{"compound": "In2FrCl3", "space_group": "I4/mmm", "method": "PBEsol", "average volume per atom [Å^3/atom]": 35.7}
{"compound": "Bi4Te3O4", "space_group": "Amm2", "method": "PBEsol", "average volume per atom [Å^3/atom]": 21.7}